hexagonal lanthanum sesquioxide [P-3m1], Va$_\text{O}$-Zr$_\text{La}$ pair, charge +1, on the O site with 6 La at 2.73 Å, atom: Zr with 5 O at 2.05 to 2.23 Å, part of the defect by r2SCAN ΔSCF (remark: such values missed their lab check, which had only other elements; less sure, as charge may have moved towards the hole) -> ΔE$_{B}$(Zr 3d) relative to Zr_La (q = +1) -0.91 eV, final-state component of the Zr 3d CLS (vs. Zr_La with q = +1) -0.66 eV
interface model of orthorhombic Hf$_{0.5}$Zr$_{0.5}$O$_{2}$(100) on a-SiO$_{2}$, Zr atom (bonded to 6 O at 1.96 to 2.43 Å; 2.6 Å from the defect's centre; 1.5 Å into the orthorhombic Hf0.5Zr0.5O2 from the interface) at an O vacancy with added 2 H (charge +4; 0.4 Å into the amorphous SiO2 from the interface) in a stack by r2SCAN ΔSCF on HSE06 geometries (remark: atoms' shifts narrowly missed their lab check; one small model of the interface; the alloy is an ordered stand-in; the passivant doesn't stay bonded at the defect; a final state kept from drawing electrons into an empty level) -> Zr 3d binding energy shift with respect to the same atom without the defect 1.28 eV
amorphous ZrO2 on amorphous Al2O3, Zr atom (bonded to 6 O at 2.03 to 2.31 Å; 2.5 Å from the defect's centre; 4.1 Å into the amorphous ZrO2 from the interface) at an O vacancy (charge +1; spin moment 1 μB; 5.6 Å into the amorphous ZrO2 from the interface) in a stack by r2SCAN ΔSCF on HSE06 geometries (remark: atoms' shifts narrowly missed their lab check; one small model of the interface; the mean of any spin-split line; includes a wider rearrangement of the stack) -> Zr 3d binding energy shift with respect to the same atom without the defect -1.16 eV
o-phase Hf$_{0.5}$Zr$_{0.5}$O$_{2}$ MIM stack with TiN(111) as both electrodes, Zr atom (bonded to 4 O at 2.08 to 2.23 Å, 1 H at 2.17 Å and 1 Ti at 3.06 Å; bonded to the added H; 2.8 Å into the orthorhombic Hf0.5Zr0.5O2 from the electrode's outer plane that the polarization points towards) at interstitial H (1.8 Å into the orthorhombic Hf0.5Zr0.5O2 from the electrode's outer plane that the polarization points towards) in a stack by LAK ΔSCF on r2SCAN geometries (remark: atoms' shifts narrowly missed their lab check; one small model of the interface; the stack's own moments are left out; without the defect, a final state screened by an electron from the metal, up to 1 eV under the poorly screened one; a final state screened by an electron from the metal, up to 1 eV under the poorly screened one) -> Zr 3d binding energy shift with respect to the same atom without the defect 0.08 eV
TiN(001)/m-ZrO$_{2}$(010)/TiN(001) stack with 5.5 extra O atoms per nm², Zr atom (bonded to 6 O at 2.03 to 2.31 Å and 1 F at 2.14 Å; bonded to the added F; 3.3 Å into the monoclinic ZrO2(010) from the electrode's outer plane) at F on O's site (2.0 Å into the monoclinic ZrO2(010) from the electrode's outer plane) in a stack by PBEsol ΔSCF on r2SCAN geometries (remark: atoms' shifts narrowly missed their lab check; one small model of the interface; without the defect, a final state screened by an electron from the metal, up to 1 eV under the poorly screened one; a final state screened by an electron from the metal, up to 1 eV under the poorly screened one) -> Zr 3d binding energy shift with respect to the same atom without the defect 0.16 eV, Zr 3d chemical shift due to initial-state effects, relative to the same atom in the defect-free system 0.19 eV, final-state (screening) contribution to the Zr 3d binding energy shift relative to the same atom in the defect-free structure -0.03 eV